Within hybrid DFT (HSE06), NpLi<sub>3</sub>S<sub>4</sub> (Pmmm) is found to have a magnetic moment of 0.25 μB per atom.
Within hybrid DFT (HSE06), NaCl<sub>3</sub> (sodium trichloride) (R-3m) is found to have a theoretical smallest direct gap of 3.840 eV.
Within DFT (r2SCAN), K<sub>2</sub>GeCl<sub>6</sub> (I4/m) is found to have a shear modulus (Hill average) of 6.92 GPa, a Young's modulus (Hill average) of 18.24 GPa, an elastic constant C11 of 31.10 GPa, an elastic constant C12 of 6.79 GPa and an elastic constant C13 of 13.91 GPa.
Mg3Cd2Zn3O8 (Cm) was studied in DFT-PBEsol, where its electron effective mass equals 0.20 electron masses.
Within DFT (r2SCAN), AlWTi<sub>2</sub> (P4/mmm) is found to have an elastic constant C13 of 104.8 GPa, an elastic constant C33 of 222.4 GPa, an elastic constant C44 of 87.63 GPa, a Poisson's ratio (Hill average) of 0.280, a longitudinal speed of sound in a polycrystal of 5.721 km/s and a transverse speed of sound in a polycrystal of 3.163 km/s.
Within DFT (LDA), CsCrTe2 (R3m) is found to have a largest spin moment on one atom of 3.013 μB.
VTiZrN<sub>3</sub> (P-3m1) (P-3m1 order with 33% unlike pairs) was studied in SevenNet-0 (machine-learned potential), where its shear modulus (Hill average) equals 79.05 GPa, its Young's modulus (Hill average) equals 213.6 GPa, its highest zone-centre vibration of the computed cell equals 534.2 cm⁻¹, its energy relative to the P3m1 order equals -8.804 meV/atom, its Poisson's ratio (Hill average) equals 0.351 and its longitudinal speed of sound in a polycrystal equals 7.408 km/s.
In<sub>2</sub>GeS (Pmn2<sub>1</sub>) (at 1.5 GPa) was studied in DFT (r2SCAN), where its volume equals 27.1 Å³ per atom.
HfZrV2Se8 (P2/m) (at 1 GPa) was studied in rev-vdW-DF2, where its volume equals 21.8 Å³ per atom.
CaGeS2O8 (R-3m) was studied in DFT-PBEsol, where its electron effective mass equals 0.56 electron masses.
WNb<sub>2</sub>TaSe<sub>8</sub> (Pmm2) was studied in r2SCAN+D3(BJ), where its bulk modulus equals 49 GPa.
MoTiBa<sub>2</sub>O<sub>6</sub> (Fm-3m) was studied in DFT-PBEsol, where its volume equals 12.7 Å³ per atom.
Within PET-OMat-S (machine-learned potential), MoLi<sub>2</sub>NaO<sub>4</sub> (I-42m) (remark: doubtful: it relaxed to a cell whose proportions differ from the given one's by over 8%) is found to have a shear modulus (Hill average) of 20.25 GPa, a Young's modulus (Hill average) of 53.11 GPa, an elastic constant C11 of 101.4 GPa, an elastic constant C12 of 40.61 GPa, an elastic constant C13 of 41.96 GPa and an elastic constant C33 of 39.54 GPa.
SnNiAu (P-62m) was studied in WC, where its density of states within about 0.2 eV of the Fermi level equals 0.585 states/eV per atom.
Within r2SCAN+D3(BJ), HgInTeI (P3m1) (+1.6% biaxial strain in the (0001) plane) is found to have a hole mass (harmonic mean over directions) of 0.335 m_e, an energy relative to the unstrained cell of 2.673 meV/atom and a mean in-plane stress, positive in tension of 0.714 GPa.
Within PET-OMat-S (machine-learned potential), CuFe8Pt (Cmmm) (remark: without LO-TO splitting) is found to have a highest zone-center phonon of 291 cm⁻¹.